Computed values

| formula | system | method | remark | axial ⁹¹Zr hyperfine coupling b (A∥ = a + 2b) [MHz] |
|---|---|---|---|---|
| monoclinic ZrO2 | Zr-site Sc adjacent to Zr-site Ta, charge -1, spin 1/2, about C1 symmetry, nucleus: Zr with 7 O at 2.06 to 2.26 Å, 3.47 Å from the atom with the most spin | HSE06 hybrid DFT | hardly checked against measurements for such a metal; the isotropic part lacks core polarization | -0.51 |